Calculations on FeH2C8O8F12 in P-1, no. 2 with r2SCAN+U+rVV10 yield an electron effective mass in a direction tilted 7 degrees from the a axis of 20 m₀.
Calculations on C4H2CsN3O4 in P2_1/c, no. 14 with r2SCAN+rVV10 yield an electron effective mass along a direction 2° from [001] of 1.8 m₀, a conduction-band effective mass along b of 2.8 m₀ and an effective mass of electrons at an angle of 2° to the normal of the (100) plane of 9.4 m₀.
Calculations on TiP2S8 in P-4n2 with r2SCAN+rVV10 yield a me* (∥ ab) of 12 m₀ and an effective electron mass in the c direction of 1.2 m₀.
With r2SCAN meta-GGA, we obtain for CaU2O7 in R-3m, no. 166 a me* (∥ ab) of 2.7 m₀.
With r2SCAN+rVV10, we obtain for C17H16O2 in P2_1, no. 4 a me* along a of 5.1 m₀ and a conduction-band effective mass along b of 36 m₀.
With r2SCAN meta-GGA, we obtain for ZnNbF6 in C2/m, no. 12 an electron effective mass at 8° from the normal to the ab plane of 21 m₀, a conduction-band effective mass along b of 27 m₀ and an electron effective mass in a direction tilted 8 degrees from the a axis of 44 m₀.
With r2SCAN+rVV10, we obtain for CuHgSCl in Pbam, no. 55 a conduction-band effective mass along b of 0.24 m₀, a me* along a of 0.32 m₀ and an effective electron mass in the c direction of 0.52 m₀.
Calculations on C14H16F2N2O3 in P-1 with r2SCAN+rVV10 yield a conduction-band effective mass at 5° to the b direction of 5.7 m₀ and a me* (8° from [10−1]) of 13 m₀.
With r2SCAN+rVV10, we obtain for BaTe2 in Pnma a conduction-band effective mass along b of 0.28 m₀, a me* along a of 0.65 m₀ and an effective electron mass in the c direction of 4.0 m₀.
With r2SCAN+rVV10, we obtain for W2MoS6 in P-6m2, no. 187 a me* (∥ ab) of 0.48 m₀ and an effective electron mass in the c direction of 33 m₀.
Calculations on LiNbI6 in C2/m, no. 12 with r2SCAN+rVV10 yield an effective mass of electrons at an angle of 3° to the normal of the (100) plane of 0.88 m₀, a conduction-band effective mass along b of 1.3 m₀ and an electron effective mass along a direction 3° from [001] of 1.6 m₀.
With r2SCAN meta-GGA, we obtain for BaSrH2F6 in C2/c, no. 15 a conduction-band effective mass along b of 0.50 m₀, an effective mass of electrons at an angle of 6° to the normal of the (100) plane of 0.52 m₀ and an electron effective mass along a direction 6° from [001] of 0.55 m₀.
Calculations on Mg4SnGe in R-3m with r2SCAN meta-GGA yield a me* (∥ ab) of 0.24 m₀ and an effective electron mass in the c direction of 0.37 m₀.
With r2SCAN meta-GGA, we obtain for AgSiBO4 in I-4 a me* (∥ ab) of 0.50 m₀ and an effective electron mass in the c direction of 0.54 m₀.
With r2SCAN meta-GGA, we obtain for Rb3TeF8 in I-42m a me* (∥ ab) of 12 m₀ and an effective electron mass in the c direction of 5.0 m₀.
Calculations on Zr3Au4Sn4 in I-42m, no. 121 with r2SCAN meta-GGA yield a me* (∥ ab) of 1.1 m₀ and an effective electron mass in the c direction of 0.36 m₀.
With r2SCAN meta-GGA, we obtain for HfZr2Ni4Bi4 in I-42m, no. 121 a me* (∥ ab) of 0.29 m₀ and an effective electron mass in the c direction of 0.85 m₀.
With r2SCAN+rVV10, we obtain for C8H10Br2CdN6O2 in P-1, no. 2 a me* (7° from [10−1]) of 5.0 m₀, an electron effective mass in a direction tilted 20 degrees from the a axis of 10 m₀ and an electron effective mass m* along a direction tilted 8° from the reciprocal axis b* of 18 m₀.
Calculations on NaGeTaO5 in C2/c, no. 15 with r2SCAN meta-GGA yield an electron effective mass along a direction 10° from [001] of 0.53 m₀, a conduction-band effective mass along b of 0.90 m₀ and an effective mass of electrons at an angle of 10° to the normal of the (100) plane of 1.1 m₀.
With r2SCAN meta-GGA, we obtain for Hf2Rh2BiSb in Pm, no. 6 a conduction-band effective mass along b of 1.1 m₀, an effective mass of electrons in the [10−1] direction of 1.1 m₀ and an effective mass of electrons in the [101] direction of 1.2 m₀.
With r2SCAN meta-GGA, we obtain for Cm6ReO12 in R-3, no. 148 a me* (∥ ab) of 25 m₀ and an effective electron mass in the c direction of 34 m₀.
Calculations on Fr3MoH8 in I-42m, no. 121 with r2SCAN meta-GGA yield a me* (∥ ab) of 1.4 m₀ and an effective electron mass in the c direction of 1.2 m₀.
Calculations on Ce4ZrO10 in R-3m with r2SCAN meta-GGA yield a me* (∥ ab) of 12 m₀.
Calculations on C16H20Cl2CuN4O10 in P-1 with r2SCAN+rVV10 yield a conduction-band effective mass at 3° to the b direction of 25 m₀.